DFT results

| formula | system | theory | remark | result |
|---|---|---|---|---|
| bare monoclinic HfO2(-111) | surface Hf atom (bonded to 6 O, and to N of the adsorbate; 0.9 Å below the adsorbate-free surface's top heavy atom) beside reacted SiMe2(NMe2)2 (split into C4H12NSi (on Hf and O) and C2H6N (on Hf)), coverage 0.76 per nm² | r²SCAN on r²SCAN+rVV10 geometries | other products may be lower | initial-state Bader charge of Hf (no core hole) 2.64 e; atoms-in-molecules (AIM) charge on Hf with the core vacancy present and its charge counted 2.75 e |
| gas-phase dissociative electron attachment e⁻ + GeMe2I → GeMe2 + I⁻ | - | ωB97M-V//ωB97X-D3(BJ) | not checked against measurements; a structure keeps a stray imaginary mode | 0 K thermochemical threshold energy -1.14 eV |
| gas-phase reaction LaCp3(NH3) → LaCp3 + NH3 | - | PBE0-D3(BJ) | not checked against measurements | reaction enthalpy for bond cleavage at 298 K 73.8 kJ/mol; entropy of reaction at 298 K and 1 bar 132 J/(mol K) |
| amorphous TiO2 with 4.1 OH per 100 Å² of surface | reaction [C6H6N]* + MoO2Cl2 → Cl* + [C6H6N]MoO2Cl at a full inhibitor layer of aniline (bound by aniline + OH* → C6H6N* + H2O; 2.7 per nm²), 1.46 nm² cell, gas at 10 Pa | transition-state theory on optB88-vdW//r²SCAN+rVV10 | not checked against measurements; an unconfirmed saddle; one patch of a glass that a learned potential made; with estimated vibrations | common logarithm of the net per-site reaction rate in s⁻¹ at 250 °C, competition from other reactions ignored 3.8; common logarithm of the net per-site reaction rate in s⁻¹ at 400 °C, competition from other reactions ignored 3.8; common logarithm of the net per-site reaction rate in s⁻¹ at 550 °C, competition from other reactions ignored 3.2 |
| Ru/o-Hf0.5Zr0.5O2/Ru stack in short circuit ((111)-oriented Pca2_1 film, (0001)-oriented metal) | 6 cation planes thick, ordered alloy, hcp Ru strained to fit the film, abrupt single-domain model, polarization counted from cubic fluorite, with 1/2 N added for each outermost cation at its top interface, polarized away from the top interface, at the interface that the polarization points toward | r²SCAN+rVV10 | not checked against measurements | out-of-plane separation Δz between the film's outermost cations and the electrode's terminating plane 2.82 Å; buckling of the interfacial electrode plane 0.15 Å; total Bader charge in the interface-side half of the electrode slab -0.65 e/nm²; average net Bader charge of the outermost O in the film -1.27 e; maximum height of the film's O atoms above its outermost cation plane 0.80 Å |
| adlayer of HfCp on Si-terminated HfSi(210) (axes b < c < a) | 1.07 nm² cell | r²SCAN+rVV10//rev-vdW-DF2 | not checked against measurements | mean formation energy per adsorbate at 0.9 per nm², against Hf(s), CH4(g) and H2(g) 5.02 eV; mean formation energy per adsorbate at 2.8 per nm², against Hf(s), CH4(g) and H2(g) 4.86 eV; mean formation energy per adsorbate at 3.7 per nm², against Hf(s), CH4(g) and H2(g) 4.84 eV; mean formation energy per adsorbate at 4.7 per nm², against Hf(s), CH4(g) and H2(g) 5.17 eV |
| neutral C atom interacting with a neutral O atom in vacuum | lowest electronic state found, the interaction energy over the bare nuclei's repulsion | scalar-relativistic r²SCAN | not checked against measurements | V(r)/[Z₁Z₂e²/(4πε₀r)] at a separation of 0.6 Å 0.0547; V(r)/[Z₁Z₂e²/(4πε₀r)] at a separation of 0.7 Å 0.0244; V(r)/[Z₁Z₂e²/(4πε₀r)] at a separation of 0.8 Å 0.00476; V(r)/[Z₁Z₂e²/(4πε₀r)] at a separation of 0.9 Å -0.00726; V(r)/[Z₁Z₂e²/(4πε₀r)] at a separation of 1 Å -0.0141 |
| neutral Fe atom interacting with a neutral Sr atom in vacuum | lowest electronic state found, spin-unrestricted | scalar-relativistic ωB97M-V | unlike r2SCAN's | excess of α over β electrons at an interatomic distance of 0.5 Å 0.00; excess of α over β electrons at an interatomic distance of 0.7 Å 2; excess of α over β electrons at an interatomic distance of 2.2 Å 4 |
| Hf0.5Zr0.5O2 (polar orthorhombic, Pca2_1) co-doped with Y on 6.25% and Ga on 6.25% of cation sites, with charge-compensating vacancies on 3.12% of the O sublattice | stress-free, one quasi-random Hf14Zr14Y2Ga2O62 cell | r²SCAN+rVV10 | - | mean Y charge state from Bader partitioning, positive for electron loss 2.25 e; mean Hf charge state from Bader partitioning, positive for electron loss 2.72 e; mean Zr charge state from Bader partitioning, positive for electron loss 2.68 e; mean Ga charge state from Bader partitioning, positive for electron loss 1.99 e; mean O charge state from Bader partitioning, positive for electron loss -1.36 e |
| aqueous [In(NO3)(OH)(H2O)4]⁺ | octahedral, singlet, ligand bound by 1 O; ligand, in any protonation state: nitrate | B3LYP-D4/C-PCM with no outer waters | - | O–H bond length of the H with the most positive partial charge 0.973 Å; zero-point energy 334.3 kJ/mol; CN_In 6 |
| non-crystalline In–Ga–Zn oxide with [In]:[Ga]:[Zn] = 1:3:6 | Ga atom (with a share of the trapped electrons; neighbours O at 1.87, 1.91 and 1.96 Å; nearest metal In at 2.73 Å; 4.15 Å from the defect) at interstitial H (charge -1; as a hydroxyl; nearest metals Ga at 2.4 Å, Zn at 2.6 Å, In at 2.7 Å, In at 2.7 Å and Zn at 3.0 Å) | HSE06 on r²SCAN geometries | such values missed their lab check; a learned potential made the glass; metals trap two of the electrons, and in HSE06 such forms are almost never as stable as charge +1 | C_Q(⁷¹Ga) 17.8 MHz; asymmetry ηQ of the quadrupole coupling tensor 0.63 |
| the reaction SiClN(C(CH3)(NCH3))(CH3)* → SiN(C(CH3)(NCH3))(CH3)* + Cl* on Ni/Si-terminated NiSi(111) | - | r²SCAN+rVV10//rev-vdW-DF2 | not checked against measurements | reaction energy for separately adsorbed reactants and products -1.11 eV |
| the gas-phase dissociation AlCl3(PMe3) → AlCl3 + PMe3 | - | r²SCAN-D4//ωB97X-D3(BJ) | not checked against measurements | bond dissociation energy (BDE) at 0 K 1.63 eV |
| pristine Cu(111) | ordered monolayer of the amine C4H11N (R-NH2 → RNH2*, R = butyl) | r²SCAN+rVV10 on rev-vdW-DF2 geometries | not checked against measurements; a small difference, which magnifies errors; at one density or more, not every molecule is bonded to the surface | differential reaction energy per molecule from 4.55 to 5.21 molecules/nm² (negative = favorable) -0.8 eV |
| amorphous InGaZnO4 of low density (5.24 g/cm³) | O atom (bonded to 1 In, 2 Ga and 1 Zn; 3.49 Å from the defect) at an O vacancy holding one H (charge +1; as H on metal; the missing O was bonded to 1 Ga and 2 Zn; nearest metals Ga at 1.6 Å, Zn at 2.0 Å, Zn at 2.1 Å, Zn at 3.4 Å and Ga at 3.6 Å) | HSE06 on r²SCAN geometries | such values missed their lab check; a learned potential made the glass | ¹⁷O quadrupolar coupling constant C_Q 3.90 MHz |
| pristine Mo(110) | In atom (bonded to 4 Mo of the surface) of reacted InCl3 (split into In (on Mo) and 3 × Cl (on Mo)), coverage 0.89 per nm² | RPBE ΔSCF on r²SCAN+rVV10 geometries | its lab check passed, but had no case like this; its calibration, in a metal, may not carry over; other products may be lower | In 3d5/2 binding energy (referenced to the Fermi level, calibrated to one measured line) 443.31 eV |